DFT results

* thallium lead trichloride (No. 62), using the TlPbBr$_{3}$ cell parameters: DFT-HSE06 (remark: doubtful: a control may not isolate what it is meant to, or may not be quite as described) calculated minimum direct energy gap 4.163 eV